Computed values

Within r2SCAN-L, In substituting for Zr in Zr2Si (I4/mcm) (1 in 16) is found to have a density of states within about 0.4 eV of the Fermi energy of 0.620 states/eV per atom.
A Ga_B center in AlB2-type zirconium diboride (P6/mmm) (1 in 16) was studied in HSE06, where its density of states within about 0.4 eV of the Fermi energy equals 0.094 states/eV per atom.